First-principles data

## rhombohedral AgNaSc2Se4 in R-3m, (01-18) surface plane
r2SCAN results
surface energy per unit area: 0.38 J m⁻²

## tetragonal Au2Cs2Sn in I41/amd, (112) surface plane
r2SCAN results
remark: perhaps lowered by a distortion
surface energy per unit area: 0.22 J m⁻²

## Sr2MgMn2P2O2 in I4/mmm, (112) surface
r2SCAN results
surface energy per unit area: 1.47 J m⁻²

## MnFe4Al3 in I4/mmm, (101) surface
r2SCAN results
surface energy per unit area: 1.84 J m⁻²